When the sulfur-substituted Σ5(310) grain boundary in molybdenum (roomy site) is calculated with LDA (SIESTA, unrelaxed, basis: double-ζ polarised), the area-specific resistance is 0.8534 fΩ m².